Q: What does MACE-MPA-0+D3(BJ) (machine-learned potential) give for rhombohedral lithium nitrate [R3̄c, no. 167]?
A: The mean atomic volume is 10 Å³/atom.

Q: What does LAK give for the neutral V_Si defect (next to 1 Ir, 3 Ru and 6 Si) in trigonal RuIr₂Si₆ (ruthenium iridium silicide) [P3̄m1, no. 164] (36-site supercell)?
A: The mean density of states in a window of roughly ±0.4 eV centred on EF is 0.388 states/eV per atom.

Q: What does r2SCAN+SOC give for HfTiGe2 [P21/m]?
A: The theoretical energy gap is 0.0 eV.

Q: What does PBE give for a (11-20) film of HfNbC2 (about 8 Å thick ({110} on the underlying cubic axes))?
A: The E_vac − EF is 3.6 eV.

Task: estimate the PBEsol result for rock-salt RbCl [Fm-3m].
Answer: conduction-band effective mass 0.42 m₀
Experiment gives it an electron mass of 1 m_e (polaron mass, low magnetic field, approximate, cyclotron resonance).

Task: estimate the LDA result for a sheet of monoclinic Sn₂GeSSe₅ [Cm, no. 8] (2L) (remark: doubtful).
Answer: electron affinity (EA) 5.8 eV

Q: What does WC give for rhombohedral manganese monoselenide [R3̄m, no. 166]?
A: The max. atomic spin moment ms is 4.179 μB.

Task: estimate the r²SCAN result for the neutral V_Ta defect in monoclinic TaNbO₅ (tantalum niobium oxide) [Cm, no. 8] (28-atom simulation cell, with respect to the elemental phases) (remark: doubtful: it includes the strain energy of another functional's geometry).
Answer: ΔEf 19.2 eV

Task: estimate the PBEsol result for the (100) surface of BaCoFeAs2 [I-4m2] (7.7 Å film) (remark: doubtful).
Answer: E_vac − EF 3.5 eV

Task: estimate the B3LYP result for ScAlGa2O6 [R3] (remark: doubtful: it includes the strain energy of another functional's geometry).
Answer: energy of mixing ΔE_mix (reference states: AlGaO₃ and ScGaO₃, both in space group R3c) 13.16 meV per atom

Task: estimate the PBEsol+U result for orthorhombic RuNbO₄ (ruthenium niobium oxide) [F222, no. 22].
Answer: net spin moment 0.0 μB/atom

Q: What does PBE+D3(BJ) give for Cl substituting for O in montroydite (HgO) [Pnma] (1 in 16) (remark: doubtful)?
A: The substitution energy E_sub is 1.0 eV.

Task: estimate the PBEsol result for monoclinic PtPdSe₄ (platinum palladium selenide) [P2₁/c, no. 14].
Answer: a-axis lattice constant 5.732 Å, unit-cell parameter b 5.863 Å, c-axis lattice parameter 7.806 Å, density ρ 7.817 g cm⁻³, mean NN distance 2.421 Å and angle β between the conventional lattice vectors a and c 90.66 degrees

Task: estimate the LDA result for a (101) slab of tetragonal CoNiSi₄ (cobalt nickel silicide) [P4/mmm, no. 123] (12.3 Å thin film) (remark: doubtful: it includes the strain energy of another functional's geometry).
Answer: E_surf 1.7 J m-2

Q: What does PBE+D3(BJ) give for a vanadium-for-Cr substitution in orthorhombic chromic anhydride [Ama2, no. 40] (1-in-8 replacement)?
A: The theoretical widest band gap in the vicinity of the Fermi level is 1.461 eV and the theoretical HOMO-LUMO energy gap ΔEHL is 0.516 eV.
In experiments on undoped CrO3 (Ama2), the optical gap is 2.0 eV.

Q: What does HSE06@PBE give for W2Mo2S5Se3 [Cm]?
A: The theoretical direct gap Eg,dir is 1.991 eV.